With r²SCAN, we obtain for a Zn atom (bonded to 4 O; 3.64 Å from the defect) at an O vacancy (charge +2; the missing O was bonded to 4 Zn; nearest metals Zn at 2.0 Å, Zn at 2.4 Å, Zn at 2.4 Å, Zn at 2.5 Å and Zn at 3.2 Å) in amorphous In-Zn mixed oxide with a molar In-to-Zn ratio of 1:5 (remark: not checked against measurements; a learned potential made the glass; includes a lasting rearrangement of the glass; without the cell's charged background, about 0.2 eV higher per unit of positive charge; with the core hole its sign may differ) an initial-state Zn 1s binding-energy shift (relative to its element's mean in the defect-free film) of 0.43 eV and an initial-state Zn 1s binding-energy shift (relative to the same atom without the defect) of 0.28 eV.